First-principles data

Compound  Symmetry  System  Functional  Result
Cl6CsInK2  R3  -1% biaxial strain parallel to (0001)  HSE06+BSE  binding energy of the lowest direct exciton 1.979 eV; energy of the lowest bright exciton 3.787 eV; refractive index at 589 nm with excitons 1.735
Co2Pb3Sn  Fmm2  -  WC  density of states within about 0.4 eV of the Fermi level 0.861 states/eV per atom
ZrPdGa  P-6m2  -  HSE  formation energy -0.84 eV per atom
AlB6N4P3  R3m  -1.5% biaxial strain parallel to (0001)  r²SCAN  theoretical band gap 0.00 eV